Calculated properties

When GaAl2As3 (Immm) is calculated with r2SCAN, the ΔE_f is -0.19 eV atom⁻¹.

When In2GaAl2N5 (I-4m2) is calculated with PET-MAD-S 1.6 (machine-learned potential), the ΔE_f is -0.77 eV atom⁻¹.

When HfNbW2C4 (Pmm2) is calculated with r2SCAN, the ΔE_f is -0.37 eV atom⁻¹.

When CsCdP (P63/mmc) is calculated with PET-OMAD-S (machine-learned potential), the ΔE_f is -0.34 eV atom⁻¹.

We ran OFR2 on WBiO4 (Pnc2) (remark: doubtful: it includes the strain energy of another functional's geometry) and found that its ΔE_f is -1.70 eV atom⁻¹.

We ran HSE06 on MoNi2Ga (P4/mmm) and found that its ΔE_f is -0.14 eV atom⁻¹.

We ran PBEsol on CdHgZnS3 (Cm) and found that its ΔE_f is -0.55 eV atom⁻¹.

We ran r2SCAN+rVV10 on BeZn3Te4 (R3m) and found that its ΔE_f is -0.49 eV atom⁻¹.